Fe2PtNi5 (P4/mmm) was studied in DFT (PBEsol), where its volume equals 11.3 Å³/atom.
Within DFT (PBEsol), ordered In₀.₄Ga₀.₄Al₀.₂N (Imm2, No. 44) is found to have a volume of 12.7 Å³/atom.
LaAgSTe (P2₁/c, No. 14) was studied in DFT (PBE), where its volume equals 25.7 Å³/atom.
Ru₅Rh (P3̄m1, No. 164) (+2.4% biaxial strain in the (0001) plane) was studied in r2SCAN+rVV10, where its volume equals 13.9 Å³/atom.